Ga6AsN5 [#157]
functional: DFT (r2SCAN)
remark: doubtful: it includes the strain energy of another functional's geometry
GaN–GaAs mixing energy (P63mc endmembers as reference): 150.2 meV atom⁻¹

Ga3As2N [#36]
functional: PW91
GaN–GaAs mixing energy (P63mc endmembers as reference): 111.5 meV atom⁻¹